| formula | case | functional | remark | mean O-Ta ICOHP (added O bonded to 1 Ta) [eV] | mean O-Ta bond order ICOBI (added O bonded to 1 Ta) |
|---|---|---|---|---|---|
| initially bare cubic TaN(100), after replacing 1.3 N per nm² by O | 0.77 nm^2 surface supercell | r²SCAN+rVV10 | a rebuilt layer, which a real surface needn't reach; from a provisional projection; r2SCAN+rVV10's magnetism here may be an artefact; the starting surface has a lower form | -12.51 | 1.98 |